tetragonal B2 Mo3 in P4/mbm, phosphorus-for-boron substitution, substitution level 1/12
functional: r2SCAN
electronic density of states near the Fermi level (within about 0.4 eV): 0.524 states/eV per atom